Computed values

## ordered Mg₀.₇₅Cd₀.₂₅Te in P4̄3m, C dopant on a Cd site, ordered alloy
DD-RSH-CAM results
remark: spin-orbit coupling matters here, and is left out
(2+/+) CTL above the VBM: 0.89 eV
(2+/+) CTL below the CBM: 2.46 eV
(+/0) CTL above the VBM: 1.29 eV
(+/0) CTL below the CBM: 2.07 eV
(0/-) CTL above the VBM: 2.41 eV
(0/-) CTL below the CBM: 0.94 eV

## Si0.5Ge0.5(100), with OH on each dimer's Si and H on its Ge, on alternate sides of the row, C atom (bonded to 3 H and N; one of 8 alike) of intact adsorbed Hf(NMe2)4, coverage 0.82 per nm²
r2SCAN+rVV10 results
remark: one random arrangement of the alloy; at best metastable, as a reacted form is lower
distance from C to its nearest bonded H neighbour: 1.09 Å
longest C–H bond: 1.10 Å
bond length d(C-N): 1.45 Å
height above the topmost non-hydrogen atom of the adsorbate-free surface: 3.8 Å

## gaseous WHCl5, name: pentachlorohydridotungsten
binary-encounter-Bethe (BEB) theory on G0W0 levels//ωB97X-D3(BJ) results
remark: not checked against measurements
total electron-impact ionization cross section Q_ion(100 eV): 21.5 Å²
total electron-impact ionization cross section Q_ion(200 eV): 16.6 Å²
total electron-impact ionization cross section Q_ion(500 eV): 9.49 Å²
total electron-impact ionization cross section Q_ion(1000 eV): 5.69 Å²

## amorphous ternary oxide containing indium and zinc in a mole ratio of 1 to 5, O atom (bonded to 4 Zn; 3.37 Å from the defect) at an O vacancy (charge 0; the missing O was bonded to 1 In and 3 Zn; nearest metals Zn at 1.7 Å, Zn at 1.9 Å, Zn at 2.0 Å, In at 2.6 Å and Zn at 3.1 Å)
DFT (r2SCAN) results
remark: not checked against measurements; a learned potential made the glass; it may ionize in a larger cell; with the core hole its sign may differ
initial-state chemical shift of the O 1s binding energy from its mean in the defect-free film: -0.40 eV
ΔEB(O 1s, initial state) with respect to the same site in the defect-free cell: -0.18 eV

## amorphous ternary oxide containing indium and gallium in a mole ratio of 3 to 1, O atom (bonded to 3 In at 2.06 to 2.14 Å), pristine structure from quench run 7
r2SCAN with semicore states results
remark: such values missed their lab check; a learned potential made the glass
¹⁷O quadrupole coupling C_Q (eQV_zz/h): 4.43 MHz

## IrAl3 in P63/mmc, Na3As-type structure, in shear on (0001) along [-12-10], other stresses relaxed
DFT (r2SCAN) results
remark: past the first instability in r2SCAN
effective elastic constant of the slowest sound wave at shear strain γ = 21%: -14.1 GPa
effective elastic constant of the slowest sound wave at shear strain γ = 24.5%: -52.2 GPa
effective elastic constant of the slowest sound wave at shear strain γ = 28%: -255.1 GPa

## gaseous RhCp(NH3), name: ammine(cyclopentadienyl)rhodium
G0W0@ωB97X-D3(BJ)//ωB97X-D3(BJ) results
remark: not checked against measurements
binding energy of occupied level 1 counted down from the HOMO, degenerate levels counted once: 5.9 eV
binding energy of occupied level 2 counted down from the HOMO, degenerate levels counted once: 6.1 eV
binding energy of occupied level 3 counted down from the HOMO, degenerate levels counted once: 6.7 eV
binding energy of occupied level 4 counted down from the HOMO, degenerate levels counted once: 7.1 eV
binding energy of occupied level 5 counted down from the HOMO, degenerate levels counted once: 7.6 eV
binding energy of occupied level 6 counted down from the HOMO, degenerate levels counted once: 7.7 eV

## amorphous mixed oxide of indium, gallium and zinc in the atomic proportions 2:3:1, O atom (bonded to 1 In and 2 Ga; 3.66 Å from the defect) at interstitial H (charge +1; as a hydroxyl; nearest metals Zn at 2.3 Å, Ga at 2.6 Å, In at 2.6 Å, In at 2.7 Å and Ga at 2.9 Å)
DFT (r2SCAN) results
remark: such values missed their lab check; a learned potential made the glass
¹⁷O quadrupole coupling C_Q (eQV_zz/h): 4.68 MHz
asymmetry parameter η of the electric field gradient tensor: 0.39

## the gas-phase ligand exchange WCl5 + Al(C2H5)3 → W(C2H5)Cl4 + Al(C2H5)2Cl
PBE0-D3(BJ)//ωB97X-D3(BJ) results
remark: not checked against measurements; strong spin-orbit coupling is left out
ΔH of reaction at 298 K: -95.9 kJ mol⁻¹

## interstitial H near the interface of Si4O5N2 on Si(001), 1.3 Å into the Si from interface 1, bonded to 1 N at charge +1, bonded to 1 Si at charge -1
hybrid DFT (HSE06) results
remark: one site in one model
net spin moment, q = -1: 0.00 μB
shortest interatomic distance from the H atom to a bonded neighbour, Si, charge state -1: 1.518 Å
IAO partial charge on H (charge state -1): -0.19 e

## fluorinated monoclinic ZrO2(-111), with 18.0 F per nm², ligand transfer F* + SiHCl(CH3)2 → H* + SiFCl(CH3)2, which hands H to a top Zr atom (originally bonded to 5 F and 3 O), 1.33 nm² cell
HSE06-D3(BJ)//r2SCAN+rVV10 results
remark: r2SCAN+rVV10 missed its lab check on barriers; the product has a lower form; the starting site has a lower form; the surface is metastable, as it has a lower form
overall barrier height with desorption, max(Ej − Ei) for state j after state i: 1.48 eV

## Cu(Me-amd) adsorbed on Al/Cu-terminated θ-CuAl2(101), Me-amd: N,N'-dimethylacetamidinate
detailed balance with unit sticking on RPBE//rev-vdW-DF2 results
remark: the same calculation in rev-vdW-DF2 missed its lab check on binding energies
log10 k_des (s⁻¹) at 200 °C: -15.8
log10 k_des (s⁻¹) at 300 °C: -9.7
log10 k_des (s⁻¹) at 400 °C: -5.5

## hydroxylated MgO(111), bridging OH density 13.1/nm², band of the Hf-O stretch of O bonded to Hf and three Mg (mixed with the Mg-O stretch of O bonded to Hf and three Mg; skeletal bend at Mg bonded to six O; one mode per cell) at the reacting site after the step O-H* + HfCl4 → O-HfCl3* + HCl, lateral cell size 0.9 nm²
rev-vdW-DF2 results
remark: such values missed their lab check in r2SCAN+rVV10; the product may have lower forms
ν̃_harm: 697 cm^-1

## amorphous ternary oxide containing indium and zinc in a mole ratio of 1 to 2, Zn atom (bonded to 4 O; 2.53 Å from the defect) at interstitial H (charge +1; as a hydroxyl; nearest metals Zn at 2.2 Å, Zn at 2.5 Å, In at 2.6 Å, In at 2.6 Å and In at 2.8 Å)
DFT (r2SCAN) results
remark: not checked against measurements; a learned potential made the glass; without the cell's charged background, about 0.2 eV higher per unit of positive charge; with the core hole its sign may differ
initial-state chemical shift of the Zn 1s binding energy from its mean in the defect-free film: -0.25 eV
ΔEB(Zn 1s, initial state) with respect to the same site in the defect-free cell: 0.10 eV

## Cu in Fm-3m, randomly placed Ar atoms on Cu sites, 2.9 per 100 lattice sites, atoms at rest, averaged over directions
PBEsol + Kubo-Greenwood results
remark: the lattice partly rebuilt itself on relaxing; a cell changed shape, which a film might not allow
ρ0: 14.5 μΩ-cm
residual resistivity per unit defect concentration: 5.0 μΩ cm per % of sites

## VF(OH)₃(H₂O)⁻ (aq), trigonal bipyramidal, triplet
B3LYP-D4/C-PCM with no outer waters results
vanadium–fluorine bond length: 1.962 Å
V–OH bond length: 1.896 Å
d(V–OH2): 2.202 Å